Crystal	Symmetry	Theory	Result
KMnPSe5	C2/m	r2SCAN+rVV10	energy above hull 33 meV/atom; cohesive energy 3.30 eV/atom; density 4.03 g/cm³
PbB12H12	P31c	r2SCAN meta-GGA	energy above hull 0.0 meV/atom; cohesive energy 4.41 eV/atom; density 2.34 g/cm³; formation energy with spin-orbit coupling -0.188 eV/atom
Na3CeU2Se6	C2/m	r2SCAN+rVV10	energy above hull 0.0 meV/atom; cohesive energy 4.69 eV/atom; density 5.96 g/cm³; formation energy with spin-orbit coupling -1.673 eV/atom
CsLiTeBr6	P312	r2SCAN+rVV10	energy above hull 72 meV/atom; cohesive energy 2.59 eV/atom; density 3.64 g/cm³; formation energy with spin-orbit coupling -1.049 eV/atom